First-principles data

amorphous SiO$_{2}$ surface with 1.4 free OH/nm², etch step (*O)3Si(OH) + HF(g) + NH3(g) → (*O)2SiF(OH) + *OH + NH3(g) (HF breaking the Si-O back bond, with NH3 as the proton's relay), surface Si with pre-reaction bonds to O of 1.62, 1.64, 1.64 and 1.66 Å, of which the 1.66 Å one breaks, lateral cell area 1.45 nm² by HSE06-D3(BJ)//r²SCAN+rVV10 (remark: r2SCAN+rVV10 missed its lab check on barriers; a higher saddle may lie on the way; one patch of a glass that a learned potential made; one site of one small amorphous model; the barrier may be largely the molecule's release from another site; the saddle may be that of another motion; the surface is metastable, as it has a lower form) → reaction barrier measured from the adsorbed initial state 1.26 eV, transition state energy E$_{TS}$ referenced to the free reactants -0.79 eV, reverse barrier from the adsorbed products 2.08 eV